First-principles data

crystal; symmetry; case; theory; remark; result
trigonal Mg2HgZn3Te6; P3m1; -; DFT (r2SCAN); -; directionally averaged hole effective mass (harmonic mean) 0.278 mₑ
rhombohedral HfOHI; R-3m; -; r²SCAN+rVV10; -; directionally averaged hole effective mass (harmonic mean) 0.501 mₑ
rhombohedral HgCd5S4Te2; R3; -; v2-sregTM; -; directionally averaged hole effective mass (harmonic mean) 0.242 mₑ
orthorhombic Al2PNbO8; Cmmm; -; DFT (LDA); -; directionally averaged hole effective mass (harmonic mean) 1.795 mₑ
tetragonal B3N2P; I-4m2; -; rev-vdW-DF2; doubtful; directionally averaged hole effective mass (harmonic mean) 0.297 mₑ
rhombohedral In4AlAs4Sb; R3m; -; DFT (r2SCAN); doubtful: the gap is so narrow that the bands may be inverted; directionally averaged hole effective mass (harmonic mean) 0.059 mₑ
monoclinic Rb2Na4Ag2SO3; Pm; -; hybrid DFT (HSE06); -; "directionally averaged hole effective mass (harmonic mean) 1.772 mₑ; GH 13.51 GPa; VRH-averaged elastic modulus E 35.11 GPa; highest Γ-point phonon frequency of the simulation cell 576.5 1/cm; Poisson's ratio (Hill) 0.299; vL (polycrystal) 3.643 km/s"
trigonal BaZrN2O8; P-3m1; -; HLE16; doubtful; directionally averaged hole effective mass (harmonic mean) 3.435 mₑ
tetragonal Rb3KSe2; P-4m2; -; DFT (r2SCAN); -; directionally averaged hole effective mass (harmonic mean) 2.659 mₑ
orthorhombic Sr2Y2LiAgSe6; Amm2; -; MVS; -; directionally averaged hole effective mass (harmonic mean) 0.611 mₑ
triclinic AuAlSeS; P-1; -; PBEsol+D3; -; directionally averaged hole effective mass (harmonic mean) 0.452 mₑ
monoclinic LuScTi2O7; C2; -; TASK; doubtful; directionally averaged hole effective mass (harmonic mean) 1.850 mₑ
monoclinic K2HfF4BrCl; Cm; -; hybrid DFT (HSE06); doubtful; directionally averaged hole effective mass (harmonic mean) 8.444 mₑ
monoclinic HfPt2S2Se4; C2/m; -; r²SCAN+D3(BJ); -; directionally averaged hole effective mass (harmonic mean) 0.847 mₑ
SrCaMgTe3; C2/c; -; DFT (r2SCAN); -; directionally averaged hole effective mass (harmonic mean) 0.392 mₑ
LuInOSe2; P4/nmm; -; hybrid DFT (HSE06); doubtful; directionally averaged hole effective mass (harmonic mean) 0.746 mₑ
cubic CsRbV2N4; F-43m; -; vdW-DF3-opt2; doubtful; directionally averaged hole effective mass (harmonic mean) 0.264 mₑ
Li4GaBr5; I4/m; -; rev-vdW-DF2; -; directionally averaged hole effective mass (harmonic mean) 0.504 mₑ
CdB2GeO6; R-3; -; LDA+U; doubtful; directionally averaged hole effective mass (harmonic mean) 1.650 mₑ
Zn3AsClI2; Pm; -; GLLB-SC; -; directionally averaged hole effective mass (harmonic mean) 0.330 mₑ
orthorhombic Lu2InGaN4; Amm2; -; mBEEF; -; directionally averaged hole effective mass (harmonic mean) 1.099 mₑ
rhombohedral CsIrS2; R3m; -; DFT (PBEsol); -; "directionally averaged hole effective mass (harmonic mean) 0.878 mₑ; GH 41.83 GPa; VRH-averaged elastic modulus E 106.4 GPa; second-order elastic constant C11 164.1 GPa; second-order elastic constant C12 58.29 GPa"
Ba2CdIn2O6; C2/m; -; DFT (r2SCAN); doubtful; directionally averaged hole effective mass (harmonic mean) 1.560 mₑ
cubic Sr3PbO4; Pm-3m; -; TASK; -; directionally averaged hole effective mass (harmonic mean) 0.216 mₑ
rhombohedral Ga2Al3As5; R3m; -; rev-vdW-DF2; -; directionally averaged hole effective mass (harmonic mean) 0.162 mₑ
cubic Ba2MgCrO6; Fm-3m; -; DFT (LDA); doubtful; directionally averaged hole effective mass (harmonic mean) 1.720 mₑ
Ba2In2O5; I-42m; -; HLE16; -; directionally averaged hole effective mass (harmonic mean) 2.561 mₑ
Cu3TaSeS2Te; Cm; -; DFT (r2SCAN); -; "directionally averaged hole effective mass (harmonic mean) 0.587 mₑ; highest Γ-point phonon frequency of the simulation cell 410.4 1/cm; ΔE_mix vs. R3m Cu3TaS3Te and R3m Cu3TaSe3Te -0.232 meV per atom"
LaScIn2O6; R-3; -; DFT (PBEsol); doubtful; directionally averaged hole effective mass (harmonic mean) 2.363 mₑ
ZnTlAs3O6; R3; -; DFT (PBEsol); doubtful; directionally averaged hole effective mass (harmonic mean) 1.146 mₑ
monoclinic Rb2AuAgSe2; C2/m; -; DFT (PBEsol); -; "directionally averaged hole effective mass (harmonic mean) 0.392 mₑ; GH 5.74 GPa; VRH-averaged elastic modulus E 15.28 GPa; Poisson's ratio (Hill) 0.332; vL (polycrystal) 2.140 km/s"
trigonal YScAlN3; P3m1; uniaxial [0001] strain of -1%; DFT (PBEsol); doubtful: the gap is so narrow that the bands may be inverted; directionally averaged hole effective mass (harmonic mean) 0.431 mₑ